1. BaIn2Al2 in Imm2, #44, (010)-oriented surface, 4.7 Å film: PET-OMAD-S (machine-learned potential) surface formation energy 0.66 J m⁻²
2. BeZn4Se5 in I-4m2, #119, (100)-oriented surface, 7.9 Å film: PET-OMat-S (machine-learned potential) surface formation energy 0.31 J m⁻²
3. ScV4N5 in P4/mmm, #123, (101)-oriented surface, 5.6 Å film: DFT (PBE) (remark: doubtful: the cells may differ in a second way, such as a distortion that only some of them made, so their differences needn't come from the stated change) surface formation energy 1.42 J m⁻²
4. Cd2HgS2Te in P3m1, (11-20) surface, 8.6 Å film: Stillinger-Weber (force field) surface formation energy 0.67 J m⁻²
5. CsAlBr4 in Pnma, (001) surface, 5.1 Å film: DFT (PBE) surface formation energy 0.03 J m⁻²
6. AgP2 in P21/c, #14, (001)-oriented surface, 10.7 Å film: MACE-MPA-0+D3(BJ) (machine-learned potential) surface formation energy 1.20 J m⁻²
7. TiWSi4 in Amm2, (010) surface, 5.0 Å film: DFT (PBEsol) surface formation energy 2.13 J m⁻²
8. MgSiO3 in C2/m, #12, (001)-oriented surface, 22.1 Å film: SevenNet-0 (machine-learned potential) surface formation energy 1.43 J m⁻²